DFT results

low-density non-crystalline InGaZnO4 (mass density 5.53 g/cm³), In atom (neighbours O at 2.05, 2.09, 2.10, 2.16 and 2.20 Å; nearest metal Ga at 3.00 Å; 4.78 Å from the defect) at an O vacancy holding one H (charge 0; as H on metal; the missing O was bonded to 3 In and 1 Zn; nearest metals In at 1.8 Å, Zn at 2.2 Å, In at 2.5 Å, In at 2.7 Å and In at 2.8 Å) | LAK on r²SCAN geometries (remark: a learned potential made the glass; it may ionize in a larger cell; this form is never the stable one in HSE06) | atomic s spin population ρ_s in the PAW sphere: 0.002 electrons | p spin population ρ_p inside the atom's PAW sphere: 0.000 electrons | d-orbital spin population in the atom's PAW sphere: 0.000 electrons